Calculated properties

| crystal | space group | system | method | remark | result |
|---|---|---|---|---|---|
| diamond cubic Si | Fd3̄m, cubic | C–Sb defect pair (Cᵢ–Sb_Si), charge 0, Cs symmetry, local vibrational mode: the highest of 3 | r2SCAN meta-GGA | - | harmonic wavenumber 1018 cm-1; harmonic wavenumber (64-site cell, one k-point) 1045 cm-1; harmonic wavenumber (¹³C in place of ¹²C at the defect's C) 985 cm-1 |
| amorphous SiO2 with 4.1 OH per nm² | - | gain peak (mostly the antisymmetric deformation of CH3 bonded to C) in the infrared difference spectrum (after less before, reacting groups only, field normal to the surface, 20 cm-1 line width) of the step O-H* + Si(nPr)(OMe)3 → O-Si(nPr)(OMe)2* + MeOH, 1.5 nm² cell | r2SCAN+rVV10 | such values missed their lab check in r2SCAN+rVV10; one small patch, and a learned potential made the glass; the product may have lower forms | harmonic wavenumber 1489 cm-1 |
| NH₂/NH-terminated β-Si₃N₄(0001) (6.0 NH₂ nm⁻², 6.0 NH nm⁻²) | - | band of the Si-N stretch of NH2 bonded to Hf and Si (mixed with the motion of the slab's own bonds; 4 modes per cell) at the reacting site after the step N-H* + Hf(OMe)4 → N-Hf(OMe)3* + MeOH, cell covering 1.5 square nanometres | r2SCAN+rVV10 | such values missed their lab check in r2SCAN+rVV10; the product may have lower forms | harmonic wavenumber (intensity-weighted mean) 822 cm-1; harmonic wavenumber with D in place of H 801 cm-1 |
| m-HfO₂ | - | Sc–C defect pair (ScHf–CO), charge +3, at a 3-fold site of O, C1 symmetry, local vibrational mode: the 3rd highest of 3 | HSE06 at r2SCAN's lattice | its lab check passed, but had no case like this; may lie within the host's longitudinal optical band | harmonic wavenumber 853 cm-1 |